{"compound": "AuTa", "space_group": "Cmme", "system": "at 5 GPa", "method": "WC", "density of states within about 0.2 eV of the Fermi level [states/eV per atom]": 0.682, "mean Fermi velocity [10⁵ m/s]": 4.939}
{"compound": "MnSr₂O₄", "space_group": "I4/mmm", "system": "ε_biax = +2.4% in the (100) plane, all other strains zero", "method": "PBEsol+DMFT", "remark": "not the ground state", "largest lasting moment of a d shell in the paramagnet [μB]": 2.970, "largest instantaneous moment of a d shell [μB]": 3.174}
{"compound": "Pt₃WMg₂", "space_group": "P4/mmm", "method": "MACE-MPA-0 (machine-learned potential)", "volume [Å³ per atom]": 15.6}
{"compound": "ZnCaLi₂Rb₂Se₄", "space_group": "C222", "system": "applied [010]–[001] shear of +3.38%", "method": "r²SCAN", "mean distance to the nearest neighbour [Å]": 2.757, "shortest distance from Se to its first shell of neighbours [Å]": 2.497, "longest distance from Se to its first shell of neighbours [Å]": 2.780}
{"compound": "Ag₂CaSr", "space_group": "Amm2", "method": "r²SCAN", "energy of formation [eV per atom]": -0.29}
{"compound": "PtTiS₃Se", "space_group": "P3m1", "method": "rVV10", "bulk modulus [GPa]": 49}
{"compound": "Mo2SSe2Te", "space_group": "R3m", "system": "+2.4% biaxial strain in the (0001) plane, other dimensions held", "method": "r²SCAN+D3(BJ)-ATM", "energy relative to the unstrained cell [meV/atom]": 16.18, "mean in-plane stress, positive in tension [GPa]": 4.873}
{"compound": "AuCs₄HCl₂", "space_group": "P2/m", "system": "+1.5% [010] uniaxial strain, lateral dimensions fixed", "method": "r²SCAN", "remark": "without LO-TO splitting", "top optical phonon [cm⁻¹]": 402}
{"compound": "NiPt₅", "space_group": "P4/mmm", "method": "OFR2", "energy of formation [eV per atom]": -0.04}
{"compound": "MgSbSeSI", "space_group": "C2/m", "method": "HSE", "remark": "doubtful: it includes the strain energy of another functional's geometry", "energy of mixing from MgSbSe2I and MgSbS2I in the C2/m structure [meV/atom]": 3.500}
{"compound": "Mg5S4Te", "space_group": "I-4m2", "system": "+2.25% biaxial strain in the (001) plane", "method": "r²SCAN", "theoretical band gap [eV]": 2.46}
{"compound": "Ba2MgAl7", "space_group": "P-4m2", "system": "on the lattice of Ba2ZnAl7", "method": "GGA-PBEsol", "resistivity at 300 K [μΩ cm]": 23.5}
{"compound": "Ag₅Se", "space_group": "P6̄2m", "method": "HSE", "theoretical band gap [eV]": 0.00}
{"compound": "GaIr₂Zr", "space_group": "P4/mmm", "method": "MACE-MPA-0 (machine-learned potential)", "elastic constant C44 [GPa]": 71.19, "Poisson's ratio (Hill average)": 0.334, "longitudinal speed of sound in a polycrystal [km/s]": 4.611, "transverse speed of sound in a polycrystal [km/s]": 2.302, "elastic Debye temperature [K]": 305.6}
{"compound": "Zn₂MgSSe₂", "space_group": "Cmc2₁", "method": "HSE", "theoretical band gap [eV]": 3.15}
{"compound": "Li2PdCu9", "space_group": "P-3m1", "method": "PET-OMat-S (machine-learned potential)", "transverse speed of sound in a polycrystal [km/s]": 2.222, "elastic Debye temperature [K]": 322.7}
{"compound": "MgAu2Zn", "space_group": "P4/mmm", "method": "r²SCAN", "volume [Å³ per atom]": 16.5}
{"compound": "Ge₃Si₂C", "space_group": "P3m1", "method": "r²SCAN", "lattice constant a [Å]": 3.718, "lattice constant c [Å]": 9.112, "density [g/cm³]": 4.355, "mean distance to the nearest neighbour [Å]": 2.163, "shortest distance from Si to its first shell of neighbours [Å]": 1.889, "longest distance from Si to its first shell of neighbours [Å]": 2.401}
{"compound": "C₂HgN₂", "space_group": "I4̄2d", "system": "at 1.5 GPa", "method": "optPBE-vdW", "theoretical smallest direct gap [eV]": 4.921}
{"compound": "Nb₅TaS₆", "space_group": "P3̄1m", "system": "(0001) in-plane biaxial strain of +3%", "method": "GGA-PBEsol", "remark": "doubtful", "energy relative to the unstrained cell [meV/atom]": 24.55}
{"compound": "TiHf₂SeS₅", "space_group": "P1", "method": "rVV10", "remark": "doubtful", "mean electron mass [electron masses]": 0.68}
{"compound": "B2 RhTi", "method": "HSE", "density of states within about 0.2 eV of the Fermi level [states/eV per atom]": 1.116, "mean Fermi velocity [10⁵ m/s]": 4.266}
{"compound": "ZrPdLi", "space_group": "Fmm2", "method": "r²SCAN+SOC", "density of states within about 0.4 eV of the Fermi level [states/eV per atom]": 0.630}
{"compound": "ZnPt₂LaSi₂", "space_group": "P3̄m1", "method": "MACE-MPA-0 (machine-learned potential)", "remark": "without LO-TO splitting", "top optical phonon [cm⁻¹]": 262}
{"compound": "AgBPbO4", "space_group": "I-4", "method": "r²SCAN+rVV10", "remark": "doubtful: it includes the strain energy of another functional's geometry", "energy of formation [eV per atom]": -1.32}
{"compound": "Cu₄AgZr", "space_group": "F4̄3m", "method": "TPSS", "density of states within about 0.2 eV of the Fermi level [states/eV per atom]": 0.552}
{"compound": "kiddcreekite (WSnCu₆S₈)", "method": "vdW-DF3-opt1", "theoretical band gap [eV]": 0.37}
{"compound": "PbAg₂MgS₄", "space_group": "P4̄2m", "method": "AM05", "energy of formation [eV per atom]": -0.39}
{"compound": "VS₂", "space_group": "P6₃/mmc", "system": "in the NbS₂ lattice", "method": "r²SCAN+D3(BJ)", "largest spin moment on one atom [μB]": 1.156}
{"compound": "AlGa₃N₂P₂", "space_group": "P3m1", "system": "in the Ga₃AlN₂As₂ lattice", "method": "r²SCAN", "lowest optical phonon at the zone centre (negative if imaginary) [cm⁻¹]": 72.59}
{"compound": "In₂Pt₂Ba", "space_group": "I4/mmm", "method": "r²SCAN", "density of states within about 0.2 eV of the Fermi level [states/eV per atom]": 0.561, "Drude plasma energy (mean over directions) [eV]": 5.340, "Drude plasma energy (in the basal plane) [eV]": 5.688, "Drude plasma energy (along c) [eV]": 4.568, "resistivity times mean free path, ρλ (mean over directions) [10⁻¹⁶ Ω m²]": 12.53, "resistivity times mean free path, ρλ (in the basal plane) [10⁻¹⁶ Ω m²]": 10.66}
{"compound": "Sc₂C", "space_group": "P3̄m1", "system": "(0001) in-plane biaxial strain of -1%", "method": "HSE", "theoretical band gap [eV]": 0.00}